First-principles data

At the rev-vdW-DF2//r²SCAN+rVV10 level, O2 adsorbed on α-cristobalite SiO2(101) with 4.9 OCH3 per nm² (coverage 0.61 per nm², intact) (remark: not checked against measurements; at best metastable, as a reacted form is lower in r2SCAN+rVV10) shows an electronic adsorption energy ΔE_ads, exothermic negative of -0.07 eV.

At the r²SCAN with semicore states level, a Zn atom (bonded to 5 O at 1.93 to 2.49 Å) in amorphous oxide of Ga and Zn in the atomic ratio 1:5 (sample 7, generated by quenching, no defect introduced) (remark: such values missed their lab check; a learned potential made the glass) shows a ⁶⁷Zn quadrupole coupling constant (C_Q) of -29.8 MHz.

At the LAK on r²SCAN geometries level, an O atom (bonded to 1 In, 1 Ga and 1 Zn; 2.70 Å from the defect) at interstitial H (charge -1; as H on metal; nearest metals Zn at 1.8 Å, In at 1.9 Å, Ga at 2.9 Å, Zn at 2.9 Å and In at 3.1 Å) in a-In–Ga–Zn–O with cation ratio In:Ga:Zn = 1:4:1 (remark: such values missed their lab check; a learned potential made the glass; usually not the lowest form at this charge) shows a C_Q (e²qQ/h) of ¹⁷O of 4.22 MHz.

At the r2SCAN level, Cu interstitial near the amorphous HfO₂/amorphous In₃GaZn₂O₈ interface (0.5 Å deep in a-In₃GaZn₂O₈ from interface 2, coordination 4 O + 1 Zn (q = +3), 2 O + 1 Zn (q = +1)) (remark: one site in one model; includes a wider rearrangement of the stack; not converged with the cell's size) shows a disproportionation energy U_eff for 2 D^q → D^(q+1) + D^(q−1), q = +2 of 1.21 eV.

According to r2SCAN, a Si dangling bond (backed by two O and one Si) with added S near the interface of SiO2 on Si(110) (distance from interface 1 into the amorphous SiO₂: 1.4 Å) (remark: one site in one model; the site was built around H, so may be tight; a lower structure may be missing; the passivant also bonds to other atoms; not checked against measurements) has a S binding energy at fixed charge state q = +1 (free-atom reference, positive = bound) of 3.18 eV, a S binding energy at fixed charge state q = 0 (free-atom reference, positive = bound) of 3.41 eV, a S binding energy at fixed charge state q = -1 (free-atom reference, positive = bound) of 4.95 eV, a binding energy relative to an isolated S atom with the Fermi level at the Si valence band maximum (positive = bound) of 3.41 eV, a S detachment energy to a free atom (electron chemical potential at Si midgap, positive if bound) of 4.08 eV and a binding energy relative to an isolated S atom with the Fermi level at the Si conduction band minimum (positive = bound) of 4.46 eV.

At the RPBE//rev-vdW-DF2 level, the reaction Co(tmeda)Cl2* → Co(CH3N(CH3)CH2CHN(CH3)CH3)Cl2* + H* on Si-terminated CoSi2(111) precovered with 5.4 CH3 per nm² (1.49 nm² cell, tmeda: tetramethylethylenediamine) (remark: the surface itself rearranges; the clean surface was searched harder than the layer; only an estimate, as no saddle converged; the clean surface's value is doubtful) shows a ΔE_TS relative to the clean surface (gas-phase reference for both) of 0.96 eV.

At the HSE06 level, a Ge dangling bond with two Ge back bonds and one O back bond near the Ge(001)/GeO₂ interface after Br addition (d_int = 0.8 Å (in Ge, from interface #1)) (remark: one site in one model) shows an integrated spin density in charge state 0 of 0.00 Bohr magnetons, a d_min of the Br atom (bond to Ge, q = 0) of 2.291 Å and an IAO charge on the bromine atom (q = 0) of -0.12 e.

According to r²SCAN+rVV10, a W vacancy near the interface of amorphous HfO2 on monolayer WS2 (3.1 Å into the monolayer WS2 from interface 2, at a site bonded to 6 S) (remark: one site in one model; the carrier is trapped on other atoms nearby; the same calculation in HSE06 missed its lab check) has a -1/-2 transition energy above the valence-band top of single-layer WS₂ of 1.06 eV and a -2/-3 transition energy above the valence-band top of single-layer WS₂ of 1.57 eV.

According to PBEsol, diffusion of the pair of substitutional As and a vacancy on Si sites along the (011) twin boundary in C54 TiSi2 (conventional cell with a the shortest and c the longest edge) (remark: not checked against measurements) has an E_m along [100] of 1.35 eV, an E_m along [01-1] of 1.27 eV, a lowest activation energy for migration along the boundary minus that in the bulk of 0.49 eV and a migration barrier in the easiest direction minus the bulk's, plus the segregation energy of -0.12 eV.

At the r²SCAN+rVV10 level, a single Mg adatom at an A step (with a square microfacet) of Au(111) (remark: the adatom is metastable, as it's lower once it enters or rearranges the surface) shows an energy change for attachment to the step from the lower terrace, relative to the terrace site of -0.794 eV.

According to harmonic transition-state theory on r²SCAN+rVV10//rev-vdW-DF2, the ALD surface step RhCl₃* + B* → RhCl₂* + BCl* on Rh(111) with 23.8 nm⁻² of preadsorbed B (supercell area of 1.01 nm²) (remark: the same calculation in rev-vdW-DF2 missed its lab check on clean surfaces' barriers; the surface itself rearranges; the layer rearranges into a lower form than its reference; an adsorbed state may be short-lived; it may split as it lands; the layer has a lower arrangement that the search missed; the barrier may be too high, as the path starts above the reactants' lowest state; the slab's lower magnetic state isn't used; may be too fast, as any rise to the separated fragments isn't counted) has a common logarithm of the rate constant of the forward reaction in s⁻¹ per site, at 200 °C and unit coverages of -2.7, a common logarithm of the rate constant of the forward reaction in s⁻¹ per site, at 300 °C and unit coverages of -0.1 and a common logarithm of the rate constant of the forward reaction in s⁻¹ per site, at 400 °C and unit coverages of 1.7.

At the LAK on r²SCAN geometries level, cubic In₂O₃ (Ia-3) doped with 1.9×10²¹ cm⁻³ S (4.17% of the O sites) (neutral dopants arranged periodically, fixed undoped r2SCAN cell, without spin-orbit interaction) (remark: not checked against measurements) shows a host-core-aligned shift of the valence band maximum (VBM) with doping of 0.011 eV, a retained spectral weight at the valence band maximum (VBM) of 94 %, a proportion of the VBM wavefunction residing on S of 10 %, a CBM shift upon doping, with host-core alignment of 0.190 eV, an unfolded spectral weight of the conduction band minimum of 95 % and an atom-projected weight of S at the conduction band edge E_C of 2.4 %.

At the transition-state theory with Eckart tunneling on PW6B95-D3(BJ)//ωB97X-D3(BJ) level, the ligand-exchange reaction SiHCl₃ + Si(CH₃)₃[N(CH₃)₂] → SiCl₃N(CH₃)₂ + SiH(CH₃)₃ in the gas phase (remark: not checked against measurements) shows a decadic logarithm of the reaction rate constant in cm³ per molecule per second at 100 °C in the high-pressure limit of -30.1, a decadic logarithm of the reaction rate constant in cm³ per molecule per second at 200 °C in the high-pressure limit of -27.2, a decadic logarithm of the reaction rate constant in cm³ per molecule per second at 300 °C in the high-pressure limit of -25.4 and a decadic logarithm of the reaction rate constant in cm³ per molecule per second at 400 °C in the high-pressure limit of -24.0.

According to rev-vdW-DF2, the band of the bend of OH bonded to Ga and In (mixed with the bend of NH bonded to C and Si; the lower in wavenumber of 2 such; one mode per cell) at the reacting site before the step O-H* + O-SiH2(NHtBu)* → (O)2SiH2* + tBuNH2 (earlier: SiH2(NHtBu)2 binds at O-H and loses NHtBu as tBuNH2) on a-InGaZnO₄ with 6.9 surface OH sites per nm² (1.2 nm² surface cell) (remark: not checked against measurements; one small patch, and a learned potential made the glass) has an I_IR per cell (E ⊥ surface) of 31 km/mol.

According to HSE06 on r²SCAN geometries, an In atom (bonded to 5 O; to 6 O without the defect; 2.88 Å from the defect) at an O vacancy (charge +2; the missing O was bonded to 2 In and 2 Zn; nearest metals Zn at 2.2 Å, Zn at 2.2 Å, Ga at 2.7 Å, In at 2.8 Å and In at 2.9 Å) in a-In–Ga–Zn–O with cation ratio In:Ga:Zn = 1:1:4 (remark: such values missed their lab check, which had only other elements; a learned potential made the glass) has a nuclear quadrupole interaction constant C_Q(¹¹⁵In) of 237 MHz.

According to HSE06//r²SCAN+rVV10, initially clean rutile GeO₂(110) with 5.6 O atoms per nm² each replaced by 2 F atoms (1.07 nm² supercell) (remark: sensitive to the slab's thickness) has a highest occupied state of the slab's upper half relative to the vacuum level of -10.74 eV and a LUMO level of the upper half of the slab relative to vacuum of -6.22 eV.